{"compound": "Ba2O5Ti2", "space_group": "P4/mmm", "method": "DFT-r2SCAN", "formation energy from the elements [eV per atom]": -3.14}
{"compound": "GeLi2P4Zn3", "space_group": "P-42m", "system": "(212) surface plane", "method": "DFT-r2SCAN", "remark": "may be polar", "surface energy σ [J/m2]": 0.74}
{"compound": "Ga3Ir2", "space_group": "P-3m1", "method": "DFT-r2SCAN", "theoretical density [g/cc]": 12.53, "E_hull (compound itself excluded from the hull) [meV/atom]": 86, "cohesive energy [eV per atom]": 4.97, "electronic density of states at the Fermi level N(E_F) [per eV per atom]": 0.55}
{"compound": "GeIn4Se8Tl2", "space_group": "P2_1", "method": "DFT-r2SCAN", "B_0 [GPa]": 16}